Q: What does r2SCAN molecular dynamics give for a PKA on the Te sublattice of diantimony tritelluride (tetradymite structure, 3 bonded Sb neighbours, 140-atom simulation cell, 0 K, lattice from r2SCAN+rVV10, PKA velocity along [-1 0.34 0.66 -0.45], misaligned 100° from the nearest bond direction, straight-line closest approach 1.7 Å to the Te atom 3.5 Å downstream) (remark: not checked against measurements; the damage lies in a narrow window, as a stronger kick left none; from the kinematics of one head-on collision with a free atom)?
A: The E_min of Xe ions to transfer E_d (any surviving defect) is 16.4 eV and the minimum incident electron energy to transfer the threshold displacement energy (any surviving defect) is 601 keV.

Q: What does r2SCAN molecular dynamics give for a PKA on the F sublattice of aluminium trifluoride (α-AlF3, 2 Al neighbours, 176-atom supercell at 0 K, PKA direction ≈3° from [11-20], 39° from the closest bond direction, impact parameter 0.2 Å with the F atom 4.8 Å ahead) (remark: not checked against measurements; from the kinematics of one head-on collision with a free atom)?
A: The E_min of Xe ions to transfer E_d (any surviving defect) is 48.9 eV and the minimum incident electron energy to transfer the threshold displacement energy (any surviving defect) is 161 keV.

Q: What does r2SCAN molecular dynamics give for a recoiling Ga atom in GaP in F-43m (bonded to 4 P, 144-atom cell at 0 K, kicked along [1 1 0.17], 28° from pointing at a bonded neighbour, on a line that passes 0.5 Å from the Ga atom 3.8 Å ahead) (remark: not checked against measurements; the atoms were still rearranging at a trajectory's end; from the kinematics of one head-on collision with a free atom)?
A: The E_min of Xe ions to transfer E_d (any surviving defect) is 37.7 eV and the minimum incident electron energy to transfer the threshold displacement energy (any surviving defect) is 660 keV.

Task: estimate the r2SCAN molecular dynamics result for a PKA on the As sublattice of GaInAs2 (CuAu-ordered ZB, first shell 2 Ga and 2 In, 144 atoms per supercell, 0 K, recoil direction [-1 0.89 0.53], 12° off the closest bond, b = 0.5 Å from the Ga atom 2.4 Å downstream) (remark: not checked against measurements; from the kinematics of one head-on collision with a free atom).
Answer: E_min of Xe ions to transfer E_d (any surviving defect) 11.2 eV and minimum incident electron energy to transfer the threshold displacement energy (any surviving defect) 279 keV